r2SCAN run on orthorhombic HoPtAl (space group Pnma) finished: bare intraband plasma frequency ħω_p = 3.67 eV, minimum principal-axis bare plasma energy ħω_p,min = 2.92 eV, position of the lowest plasmon resonance = 15.38 eV, plasmonic FOM (−Re ε/Im ε) at 633 nm = 0.20, percentage of solar radiation absorbed by an opaque slab = 42 %, VLT (10 nm film) = 31 %
r2SCAN run on tetragonal SrAu6Al (space group P4/mmm) finished: bare intraband plasma frequency ħω_p = 5.41 eV, minimum principal-axis bare plasma energy ħω_p,min = 5.30 eV, plasmonic FOM (−Re ε/Im ε) at 633 nm = 1.4, percentage of solar radiation absorbed by an opaque slab = 27 %, VLT (10 nm film) = 41 %, width of the hyperbolic region = 0.00 eV
r2SCAN run on cubic Ti3CoAl2C (space group Fd-3m) finished: bare intraband plasma frequency ħω_p = 1.62 eV, position of the lowest plasmon resonance = 18.41 eV, percentage of solar radiation absorbed by an opaque slab = 46 %, VLT (10 nm film) = 27 %, average interband contribution to Im(ε) in the 800–2500 nm range = 36
r2SCAN run on orthorhombic Y3Zn9Si2 (space group Immm) finished: bare intraband plasma frequency ħω_p = 3.91 eV, minimum principal-axis bare plasma energy ħω_p,min = 3.36 eV, position of the lowest plasmon resonance = 14.06 eV, percentage of solar radiation absorbed by an opaque slab = 39 %, VLT (10 nm film) = 19 %, width of the hyperbolic region = 0.00 eV
r2SCAN run on orthorhombic Rh5PdIn6 (space group Cmmm) finished: bare intraband plasma frequency ħω_p = 4.84 eV, minimum principal-axis bare plasma energy ħω_p,min = 4.29 eV, position of the lowest plasmon resonance = 12.16 eV, plasmonic FOM (−Re ε/Im ε) at 633 nm = 0.07, percentage of solar radiation absorbed by an opaque slab = 44 %, VLT (10 nm film) = 36 %
r2SCAN run on orthorhombic SrAgZn (space group Pnma) finished: bare intraband plasma frequency ħω_p = 4.51 eV, minimum principal-axis bare plasma energy ħω_p,min = 3.51 eV, position of the lowest plasmon resonance = 8.55 eV, plasmonic FOM (−Re ε/Im ε) at 633 nm = 0.60, percentage of solar radiation absorbed by an opaque slab = 31 %, VLT (10 nm film) = 29 %
r2SCAN run on YPt2Cu2 (space group I4/mmm) finished: bare intraband plasma frequency ħω_p = 4.35 eV, minimum principal-axis bare plasma energy ħω_p,min = 3.68 eV, plasmonic FOM (−Re ε/Im ε) at 633 nm = 0.08, percentage of solar radiation absorbed by an opaque slab = 43 %, VLT (10 nm film) = 25 %, width of the hyperbolic region = 0.00 eV
r2SCAN run on orthorhombic Rh4SnSb (space group Cmcm) finished: bare intraband plasma frequency ħω_p = 3.08 eV, minimum principal-axis bare plasma energy ħω_p,min = 2.31 eV, position of the lowest plasmon resonance = 19.71 eV, plasmonic FOM (−Re ε/Im ε) at 633 nm = 0.10, percentage of solar radiation absorbed by an opaque slab = 40 %, VLT (10 nm film) = 19 %